Task: estimate the r2SCAN with semicore states result for an O atom (bonded to 1 In and 2 Ga at 1.86 to 2.09 Å) in amorphous InGaZnO4 of low density (4.75 g/cm³) (defect-free, quenched sample 8) (remark: such values missed their lab check; a learned potential made the glass).
Answer: oxygen-17 quadrupolar coupling C_Q 5.20 MHz

Task: estimate the r²SCAN result for an O atom (bonded to 3 Ga; 3.17 Å from the defect) at interstitial H (charge -1; as a hydroxyl; nearest metals Ga at 2.4 Å, Ga at 2.7 Å, Ga at 3.6 Å, Ga at 3.7 Å and Ga at 3.7 Å) in amorphous form of Ga₂O₃ (remark: such values missed their lab check; a learned potential made the glass; metals trap two of the electrons, and in HSE06 such forms are almost never as stable as charge +1).
Answer: oxygen-17 quadrupolar coupling C_Q 5.38 MHz and EFG asymmetry parameter η 0.68

Task: estimate the r²SCAN result for an O atom (bonded to 4 In; 3.08 Å from the defect) at an O vacancy holding two H (charge +2; as one H on metal and a hydroxyl; the missing O was bonded to 3 In and 1 Zn; nearest metals Zn at 1.8 Å, In at 2.1 Å, In at 2.4 Å, In at 2.4 Å and Ga at 3.8 Å) in amorphous indium gallium zinc oxide with an atomic ratio of In:Ga:Zn = 2:1:1 (remark: such values missed their lab check; a learned potential made the glass).
Answer: oxygen-17 quadrupolar coupling C_Q -2.78 MHz and EFG asymmetry parameter η 0.39

Task: estimate the LAK on r2SCAN geometries result for an O atom (bonded to 1 In and 3 Zn; 3.37 Å from the defect) at an O vacancy (charge 0; the missing O was bonded to 2 In and 2 Zn; nearest metals In at 2.0 Å, Zn at 2.0 Å, Zn at 2.1 Å, In at 2.4 Å and Zn at 3.4 Å) in amorphous In-Zn oxide (In:Zn = 1:2) (remark: such values missed their lab check; a learned potential made the glass; it may ionize in a larger cell).
Answer: oxygen-17 quadrupolar coupling C_Q 1.33 MHz